Computed values

Hf23TiO24N16 (space group Pmm2), (001) surface
functional: r2SCAN meta-GGA
surface energy γ: 1.32 J/m^2

rhombohedral Hf2RhPdSnAs(10-11) surface (space group R3m)
functional: r2SCAN meta-GGA
remark: may be polar
surface energy γ: 1.80 J/m^2

orthorhombic Ba5Ga2(100) surface (space group Ibam)
functional: GGA-PBEsol
surface energy γ: 0.47 J/m^2

La2Th2O7 (space group Fd-3m), (331) surface
functional: r2SCAN+rVV10
surface energy γ: 0.96 J/m^2